Calculated properties

## O monovacancy near the interface of Al2O3-capped, Ga-terminated GaAs(001), 4.7 Å into the amorphous Al2O3 from interface 2, the lower cation-terminated (001) face of GaAs against Al2O3, at a site bonded to 4 Al
HISS results
remark: one site in one model; shallow levels aren't counted; includes a wider rearrangement of the stack; a lower structure may be missing
equilibrium trap charge state with the Fermi level at Ev of GaAs: 2 e
stable charge q at the GaAs conduction-band edge Fermi level position: 0.00 e